1. layer of N adatoms on Al/Rh-terminated RhAl(110), 5.3 N atoms per nm²: rev-vdW-DF2 (remark: this method missed its lab check on pure metals; metastable, as a structure with two adatoms bonded lies lower) average adsorption energy per N atom relative to NH₃(g) − 3/2 H₂(g), negative if exothermic 1.11 eV